First-principles data

Within ωB97M-V//ωB97X-D3(BJ), the gas-phase dissociative ionization e⁻ + SiMe2(NCO) → SiMe(NCO)⁺ + CH3 + 2 e⁻ (remark: not checked against measurements) is found to have a thermochemical threshold energy at 0 K of 10.60 eV.

Within DFT (r2SCAN), Ar at a vacancy trap site in cubic copper (Fm-3m, No. 225) (Ar adjacent to 12 Cu) is found to have a vibrational energy ħω of Ar in the fixed host (lowest of three modes) of 20 meV, a vibrational energy ħω of Ar in the fixed host (middle of three modes) of 20 meV and a vibrational energy ħω of Ar in the fixed host (highest of three modes) of 20 meV.

Within r2SCAN with spin–orbit coupling + Boltzmann transport with a constant relaxation time, Y5Ni2Bi (I4/mcm) (r2SCAN structure) (remark: the same calculation in r2SCAN missed its lab check on Hall coefficients for a constant mean free path) is found to have an ordinary weak-field Hall coefficient at 295 K (negative if electron-like) (field along a) of 8.81 ×10⁻¹⁰ m³/C, an ordinary weak-field Hall coefficient at 295 K (negative if electron-like) (field along c) of -8.68 ×10⁻¹⁰ m³/C and an ordinary weak-field Hall coefficient at 295 K (negative if electron-like) (averaged over directions) of 2.98 ×10⁻¹⁰ m³/C.

Within DFT (r2SCAN), interstitial hydrogen (H$_{\mathrm{i}}$) diffusion in rutile germanium dioxide (path: the lowest for long-range travel along one line, charge +1) (remark: not checked against measurements) is found to have a migration barrier of 0.70 eV, a migration volume (positive if pressure raises the barrier) of -0.3 Å³, a slope of the migration barrier with tensile biaxial strain in the (001) plane of -3 meV/%, a slope of the migration barrier with tensile strain under uniaxial stress along [100] (minimum over orientations) of -16 meV/% and a slope of the migration barrier with tensile strain under uniaxial stress along [100] (maximum over orientations) of 15 meV/%.

Within transition-state theory on optB88-vdW//r2SCAN+rVV10 (no better than guessing on published processes), the initial uptake of (1-ethyl-1,4-cyclohexadiene)(ethylbenzene)ruthenium after the inhibitor butanethiol (100 Pa; a layer with a one-molecule gap in each cell wherever it stays) on bare TiN(100) versus amorphous SiO2 with 4.1 OH per nm² (precursor at 10 Pa) (remark: r2SCAN+rVV10 missed its lab check on sticking probabilities; first steps on ideal surfaces, not a film's selectivity; one patch of a glass that a learned potential made; the limits are for a further step that takes 1 s or no time; the reference surface relaxed to a lower form; the slab has a lower form; this approach missed its lab check on selectivity; uptake on SiO2 is rough; uptake on TiN(100) may be too low) is found to have a lower limit of log10 of the uptake rate on TiN(100) over that on SiO2 (250 °C) of -40.1, a lower limit of log10 of the uptake rate on TiN(100) over that on SiO2 (350 °C) of -34.5, a upper limit of log10 of the uptake rate on TiN(100) over that on SiO2 (250 °C) of -35.5 and a upper limit of log10 of the uptake rate on TiN(100) over that on SiO2 (350 °C) of -28.6.

the aqueous cleavage of the Ge-F bond of Ge(OH)3-F by H2O2 (keeping its O-O bond) (3 further explicit waters, etchant at 1 mol/L, associative path) was studied in PBE0-D3(BJ)/SMD//B3LYP-D4 (remark: this method missed its lab check), where its Gibbs energy of the reactant complex relative to the separated reactants (25 °C) equals 13.0 kJ/mol, its Gibbs energy of the first transition state relative to the separated reactants (Ge-O forms, 25 °C) equals 32.1 kJ/mol, its Gibbs energy of the first intermediate relative to the separated reactants (adduct, 25 °C) equals 23.5 kJ/mol, its Gibbs energy of the second intermediate relative to the separated reactants (adduct, 25 °C) equals 25.1 kJ/mol, its Gibbs energy of the third transition state relative to the separated reactants (Ge-F breaks and 2 H transfers, 25 °C) equals 50.3 kJ/mol and its Gibbs energy of the product complex relative to the separated reactants (25 °C) equals 31.9 kJ/mol.

The reaction N-H* + SiH4 → N-SiH3* + H2 on NH$_2$/NH-terminated amorphous Si$_3$N$_4$ (4.3 NH$_2$/nm², 4.3 NH/nm²) (at a gas pressure of 10 Pa, in a 1.16 nm² simulation cell) was studied in transition-state theory on optB88-vdW//r2SCAN+rVV10 (remark: not checked against measurements; its edge-sharing tetrahedra may be unusually reactive; one patch of a glass that a learned potential made; the slab has a lower form), where its Arrhenius activation energy of desorption of the gaseous product (250 °C) equals 0.02 eV and its log10 of the rate constant of desorption of the gaseous product in s⁻¹ (250 °C) equals 12.4.

Within HSE06+D3(BJ)//r2SCAN+rVV10, a 6-atom Ru cluster on bare monoclinic HfO2(-111) (lowest form found, unreacted with the surface) (remark: the same calculation in r2SCAN+rVV10 missed its lab check; rests on an intact structure that is metastable against reacting with the surface; the program warned about an electronic state) is found to have a binding energy per atom against isolated adatoms (positive if bound) of 1.41 eV.

the first transition state in the aqueous cleavage of the Ge-O bond of Ge(OH)2F-OGe(OH)3 (a cluster model of GeO2) by acid hydrolysis with H3O⁺ (3 further explicit waters, etchant at 1 mol/L, associative path; at this point: Ge-O forms) was studied in B3LYP-D4/C-PCM, where its Ge-O distance (bond to the leaving group) equals 1.761 Å, its magnitude of the imaginary frequency equals 92 cm-1, its Ge-O distance (forming bond) equals 2.838 Å and its angle between the forming bond and the bond to the leaving group equals 80 degrees.

Within r2SCAN+rVV10, rocksalt-structured GaN with 25% of its cation sites taken by Ca and 25% by Zr (0 GPa, Ga$_{24}$Ca$_{12}$Zr$_{12}$N$_{48}$ quasirandom supercell, single configuration) is found to have a volume per cation site of 23.84 Å³.

Within rev-vdW-DF2//r2SCAN+rVV10, the reaction NH2* → NH* + H* (decomposition of an adsorbed fragment; the group's H moves to a surface C atom that is bonded to its site) at two bonded surface atoms (Si-NH2 and bare C) on otherwise H-covered 4H-SiC(11-20) (1.07 nm² cell) (remark: not checked against measurements) is found to have a reaction energy of 0.41 eV.

The etch step (*Ge)(*Si)SiH2 + H(g) → (*Ge)SiH3 + *Si• (H• breaking the Si-Si back bond; once the site has reacted with 1 H2) on H-covered Si$_{0.5}$Ge$_{0.5}$(100) surface (2×1, 1 H on each dimer atom) (at a site with one Si that starts bonded to H at 1.49, H at 1.49, Si at 2.35 and Ge at 2.39 Å, whose 2.35 Å bond breaks, 1.22 nm² cell) was studied in r2SCAN+rVV10 (remark: not checked against measurements; one random arrangement of the alloy), where its reaction energy (from the separated reactants to the product) equals -1.09 eV.

The reaction P-O + HCl → P-Cl + H-O of one molecule with one P-O bond in phosphorus-doped oxide (PSG) with 1 P per 8 Si (Si$_{32}$P$_4$O$_{74}$ cell) (at one 1.58 Å bond picked for a low transition state, with the attacked P bonded to 4 O, and the leaving O to 1 P and 1 Si at an angle of 137° to the bond, in the product) was studied in r2SCAN+rVV10 (remark: the glass is a bond-switching model), where its Bader charge of the attacked P equals 3.58 e, its Bader charge of the leaving O equals -1.47 e, its Bader charge of the molecule's Cl equals -0.62 e and its Bader charge of the transferred H equals 0.66 e.

the Ni-substituted Σ5 (310)[001] STGB (Al site) of CsCl-type RuAl (solute concentration per unit boundary area: 1.18 nm⁻²) was studied in LDA + Landauer transport (remark: the same calculation in r2SCAN missed its lab check on pure metals' clean boundaries; what a magnetic solute adds depends strongly on the functional; the functionals differ on the solute's moment; may not be converged; its magnetic state is unsure), where its specific resistance of one spin channel alone (spin up) equals 4.50 fΩ m² and its specific resistance of one spin channel alone (spin down) equals 4.50 fΩ m².

Within DFT (r2SCAN), interstitial Mg in amorphous Al$_2$O$_3$ (defect charge 0, energetically preferred site of each cell, arithmetic mean over cells) (remark: not checked against measurements; a learned potential made the glass; charge or spin leaves the guest in some cells) is found to have a solution energy (against bulk Mg) of 0.57 eV and a solution energy (against a free Mg atom) of -1.14 eV.

Within HSE06 on r2SCAN geometries, a Ga atom (bonded to 4 O; 3.03 Å from the defect) (the higher in coupling of 2 such) at an O vacancy (charge +2; the missing O was bonded to 1 In, 1 Ga and 1 Zn; nearest metals Zn at 2.3 Å, Zn at 2.8 Å, Ga at 3.0 Å, Ga at 3.0 Å and In at 3.2 Å) in a-InGaZnO$_4$ (cooling rate 3 K/ps) (remark: such values missed their lab check; a learned potential made the glass) is found to have a quadrupole coupling C_Q of ⁷¹Ga of 25.3 MHz.

the gas-phase ion-pair formation e⁻ + Htriaz → (CH3)2CHNNNH⁻ + iPr⁺ + e⁻ (parent molecule: 1,3-diisopropyltriazene) was studied in ωB97M-V//ωB97X-D3(BJ) (remark: not checked against measurements), where its thermochemical threshold energy at 0 K equals 8.66 eV.

Within PBEsol on r2SCAN+rVV10 geometries, Ge-doped rutile TiO$_2$ (1 Ge replacing Ti in 16 formula units) (stress-free, space group Fmmm, the ideal rutile cell's axes a ≤ b) (remark: this method missed its lab check) is found to have an optical permittivity along a of 7.09, an optical permittivity along b of 7.09 and an optical permittivity along c of 8.49.

An ordered monolayer of the thiol C2H6S (R-SH → RS* + H*, R = ethyl, H* on a surface anion) on bare anatase TiO2(101) (3.45 molecules per nm², 2 per cell) was studied in rev-vdW-DF2 (remark: this kind of calculation missed its lab check; protons moved, so the layer isn't quite the equation's product), where its monolayer thickness (from the uncoated surface's top atom to the molecules', not counting H) equals 3.2 Å.

P42/nmc tetragonal ZrO$_2$, Mg on 3.12% of cation sites, compensating O vacancies on 1.56% of O sites (epitaxially strained to the (001) plane of the polar phase at -1% biaxial strain, in its own lowest-energy orientation, single Zr$_{31}$MgO$_{63}$ SQS) was studied in DFT (LDA) (remark: not checked against measurements), where its shortest edge of the pseudocubic cell equals 4.964 Å, its middle edge of the pseudocubic cell equals 5.039 Å and its longest edge of the pseudocubic cell equals 5.151 Å.

cubic indium arsenide (F-43m, No. 216) (stretched along [100], otherwise unconstrained) was studied in RPBE, where its true tensile stress (at 1% tensile strain) equals 0.44 GPa, its true tensile stress (at 2.5% tensile strain) equals 1.14 GPa, its true tensile stress (at 5% tensile strain) equals 2.36 GPa, its true tensile stress (at 7.5% tensile strain) equals 3.64 GPa, its true tensile stress (at 10% tensile strain) equals 4.90 GPa and its true tensile stress (at 12.5% tensile strain) equals 6.16 GPa.

Within RPBE, ordered Bi-for-Si substitution (1 per 16 Si sites) in silicon (Fd-3m, No. 227) (cell formula Si$_{15}$Bi, SG F-43m, charge 0, shear plane (111), shear direction [11-2], other σ$_{ij}$ = 0) is found to have a true shear stress (at 42% shear strain) of 6.04 GPa and a true shear stress (at 45.5% shear strain) of 5.63 GPa.

SiCl$_4$ adsorbate on the clean (110) surface of tungsten (molecularly adsorbed at 0.88 per nm²) was studied in r2SCAN+rVV10 (remark: this method missed its lab check; at best metastable, as a reacted form is lower in r2SCAN+rVV10), where its adsorption energy (negative if bound) equals -0.73 eV.

Within RPBE, diffusion of the interstitial H along the Σ3 (111)[1-10] symmetric tilt grain boundary in CsCl-type IrAl (remark: not checked against measurements) is found to have a segregation energy from the same defect in bulk IrAl (negative if bound) of -1.42 eV.

Within ωB97M-V/SMD//B3LYP-D4, the aqueous reaction in which the HO$_2$⁻ anion oxidizes the silicon–tin bond of the SiGeSn model cluster Si(OH)$_3$-SnH$_3$ (stepwise oxidative pathway, 1 M etchant, 3 added explicit waters) (remark: this method missed its lab check) is found to have a Gibbs energy of the reactant complex relative to the separated reactants (25 °C) of -21.0 kJ/mol, a Gibbs energy of the first transition state relative to the separated reactants (Si-O forms, 25 °C) of 15.9 kJ/mol, a Gibbs energy of the intermediate relative to the separated reactants (adduct, 25 °C) of -4.3 kJ/mol and a Gibbs energy of the product complex relative to the separated reactants (25 °C) of -466.9 kJ/mol.

P42/nmc tetragonal ZrO$_2$, Ba on 3.12% of cation sites, compensating O vacancies on 1.56% of O sites (epitaxially strained to the (111) plane of the polar phase at -2% biaxial strain, in its own lowest-energy orientation, single Zr$_{31}$BaO$_{63}$ SQS) was studied in r2SCAN+rVV10 (remark: the tetragonal cell is distorted, and is tetragonal only on average), where its volume per cation site equals 33.97 Å³ and its mean in-plane stress (positive if tensile) equals -1.9 GPa.

Within DFT (r2SCAN), interstitial O$_2$ in a-InGaZnO with In:Ga:Zn = 4:1:1 (site adjoining a void, optimized at q = 0 to O$_2$ of spin multiplicity 3, one O with a 2.49 Å bond to In, the other with no M–O bond, ε$_F$ at the CBM, chemical potential from O$_2$ gas) (remark: a learned potential made the glass; not checked against measurements, and a related check on crystals missed; without dispersion; one site in one model) is found to have a formation energy (charge 0) of 0.97 eV and a formation energy (charge -2) of 0.25 eV.

Within DFT (r2SCAN), a peroxide defect formed by hole self-trapping (charge state +2) in amorphous In-Ga-Zn-O (In:Ga:Zn = 1:1:2) (on atoms within a few Å of an O site at the VBM, initially bonded to Ga (1.84 Å), Zn (1.91 Å) and Zn (1.97 Å), E$_F$ at the CBM, relative to the pristine film) (remark: a learned potential made the glass; not checked against measurements, and a related check on crystals missed; one site in one model; the holes would rather be in the valence band) is found to have a formation energy (charge +2) of 3.11 eV.

Within LAK on r2SCAN geometries, an O atom (of a hydroxyl; neighbours Zn at 1.98 Å (which has 4 O), In at 2.06 Å (5 O); H at 0.985 Å; 0.99 Å from the defect) at interstitial H (charge +1; as a hydroxyl; nearest metals Zn at 2.3 Å, Ga at 2.5 Å, Zn at 2.5 Å, In at 2.6 Å and Zn at 2.9 Å) in In-Ga-Zn oxide (amorphous, 1:1:4 metal atomic ratio) (remark: such values missed their lab check; a learned potential made the glass; includes a lasting rearrangement of the glass; the sign means little, as η is near 1) is found to have a quadrupole coupling C_Q of ¹⁷O of -5.14 MHz and a field-gradient asymmetry η of 0.77.

Within ωB97M-V/C-PCM//B3LYP-D4, the reaction Si(OH)$_2$F-SiH$_3$ + HF (Si-Si cleavage, aqueous, Si cluster model) (associative pathway, 3 additional explicit waters, etchant concentration 1 mol/L) (remark: this method missed its lab check) is found to have a Gibbs energy of the reactant complex relative to the separated reactants (25 °C) of 25.0 kJ/mol, a Gibbs energy of the first transition state relative to the separated reactants (Si-F forms and 2 H transfers, 25 °C) of 43.3 kJ/mol, a Gibbs energy of the intermediate relative to the separated reactants (adduct, 25 °C) of 31.1 kJ/mol, a Gibbs energy of the second transition state relative to the separated reactants (Si-Si breaks and 3 H transfers, 25 °C) of 91.3 kJ/mol and a Gibbs energy of the product complex relative to the separated reactants (25 °C) of -116.4 kJ/mol.

Within CCSD(T)//PBE0-D3(BJ), the gas-phase reaction Zn(OiPr)2 + HF → ZnF(OiPr) + iPrOH (remark: not checked against measurements) is found to have a reaction enthalpy at 298 K of -18.0 kJ/mol.

the gas-phase reaction [ZnCl2]2 → 2 ZnCl2 was studied in ωB97M-V//PBE0-D3(BJ) (remark: not checked against measurements), where its dissociation enthalpy at 298 K equals 84.8 kJ/mol, its Gibbs energy of reaction at 298 K and 1 bar equals 45 kJ/mol, its Gibbs energy of reaction at 500 K and 1 bar equals 17 kJ/mol and its Gibbs energy of reaction at 700 K and 1 bar equals -12 kJ/mol.